First-principles data

Compound	Space group	Method	Result
Ag4 Cu1 Se8 Te3	C2/m, no. 12	r2SCAN meta-GGA	occupation n_5p per Te atom 3.5; band center ε_5p − E$_F$ of occupied Te states -4.08 eV; occupation n_4p per Se atom 4.5; band center ε_4p − E$_F$ of occupied Se states -3.43 eV
Han purple	I4$_1$/acd, no. 142	r²SCAN+U	occupation n_5p per Ba atom 5.9; DOS-weighted average of E − E$_{VBM}$ over occupied Ba 5p states -10.59 eV; occupation n_3d per Cu atom 9.2; DOS-weighted average of E − E$_{VBM}$ over occupied Cu 3d states -3.43 eV; occupation n_3p per Si atom 0.9; DOS-weighted average of E − E$_{VBM}$ over occupied Si 3p states -4.87 eV
Cu1 La1 Mg2 S4	Cmcm, no. 63	r2SCAN meta-GGA	occupation n_5d per La atom 1.8; occupation n_4f per La atom 0.2; DOS-weighted average of E − E$_{VBM}$ over occupied La 4f states -1.92 eV; occupation n_3d per Cu atom 9.7; DOS-weighted average of E − E$_{VBM}$ over occupied Cu 3d states -2.02 eV; occupation n_3p per S atom 5.1
Al3 Cu1 Y2	P3m1, no. 156	r2SCAN meta-GGA	occupation n_4d per Y atom 2.2; band center ε_4d − E$_F$ of occupied Y states -1.94 eV; occupation n_3d per Cu atom 9.7; band center ε_3d − E$_F$ of occupied Cu states -2.95 eV; occupation n_3p per Al atom 2.4; band center ε_3p − E$_F$ of occupied Al states -2.30 eV
Pd4 Si1 Sr4	P4$_2$/n, no. 86	r2SCAN meta-GGA	occupation n_4d per Pd atom 9.6; band center ε_4d − E$_F$ of occupied Pd states -2.99 eV; occupation n_3p per Si atom 3.1; band center ε_3p − E$_F$ of occupied Si states -3.23 eV
Ca3 Cu2 Ni1 O16 P4	P2$_1$, no. 4	r²SCAN+U	occupation n_3d per Cu atom 9.2; DOS-weighted average of E − E$_{VBM}$ over occupied Cu 3d states -3.38 eV; occupation n_3d per Ni atom 8.2; DOS-weighted average of E − E$_{VBM}$ over occupied Ni 3d states -2.65 eV; occupation n_3p per P atom 1.0; DOS-weighted average of E − E$_{VBM}$ over occupied P 3p states -5.15 eV
C$_{12}$H$_8$N$_2$O$_7$S	Cc, no. 9	r²SCAN+rVV10	occupation n_2p per N atom 1.9; DOS-weighted average of E − E$_{VBM}$ over occupied N 2p states -7.29 eV; occupation n_3p per S atom 1.5; DOS-weighted average of E − E$_{VBM}$ over occupied S 3p states -6.99 eV
Ba1 Ga4 O12 Sb2	I4/m, no. 87	r2SCAN meta-GGA	occupation n_5s per Sb atom 0.7; DOS-weighted average of E − E$_{VBM}$ over occupied Sb 5s states -7.69 eV; occupation n_5p per Sb atom 1.1; DOS-weighted average of E − E$_{VBM}$ over occupied Sb 5p states -4.22 eV; occupation n_2p per O atom 5.0; DOS-weighted average of E − E$_{VBM}$ over occupied O 2p states -2.21 eV